{"formula": "clean (0001) surface of β-Si3N4", "case": "surface Si atom (bonded to 3 N, and to I of the adsorbate; 0.3 Å below the adsorbate-free surface's top heavy atom) beside reacted SiH2I2 (split into H2ISi (on N and Si) and I (on Si)), surface coverage 0.67 nm⁻²", "xc": "r2SCAN ΔSCF on r2SCAN+rVV10 geometries", "remark": "its lab check passed, but had no case like this; the surface is metastable, as it has a lower form; other products may be lower", "Si 2p3/2 core-level binding energy (CLBE, from the surface's pre-adsorption vacuum level, aligned to one measured peak) [eV]": 107.04, "Si 2p3/2 BE shift from the substrate signal [eV]": 0.23, "Si 2p3/2 CLS in the initial-state approximation, relative to the substrate peak [eV]": 0.45, "final-state (screening) contribution to the Si 2p3/2 binding energy shift from the substrate line [eV]": -0.22}
{"formula": "pristine p(2×2)-reconstructed Si(100) with buckled dimers", "case": "surface Si atom (bonded to 3 Si, and to Si of the adsorbate; 0.4 Å below the adsorbate-free surface's top heavy atom) beside reacted SiH2(NHtBu)2 (split into C8H21N2Si (on Si) and H (on Si)), surface coverage 0.42 nm⁻²", "xc": "HSE06 ΔSCF on r2SCAN+rVV10 geometries", "remark": "its lab check passed, but had no case like this; other products may be lower", "Si 2p3/2 core-level binding energy (CLBE, from the surface's pre-adsorption vacuum level, aligned to one measured peak) [eV]": 104.43, "Si 2p3/2 BE shift from the substrate signal [eV]": 0.14}
{"formula": "adsorbate-free (100) surface of Si0.5Ge0.5 with p(2×2)-ordered tilted dimers", "case": "surface Si atom (bonded to 3 Si and Ge, and to Ru of the adsorbate; 1.7 Å below the adsorbate-free surface's top heavy atom) beside intact adsorbed Ru(EtCp)2, surface coverage 0.82 nm⁻²", "xc": "PBEsol ΔSCF on r2SCAN+rVV10 geometries", "remark": "its lab check passed, but had no case like this; one random arrangement of the alloy; partly dissociated, with a bond stretched by over 18%", "Si 2p3/2 core-level binding energy (CLBE, from the surface's pre-adsorption vacuum level, aligned to one measured peak) [eV]": 104.39, "Si 2p3/2 BE shift from the substrate signal [eV]": 0.10}